Formula	Functional	Formation energy [eV/atom]
Cu3Au-type ZnPt3	PBEsol	-0.32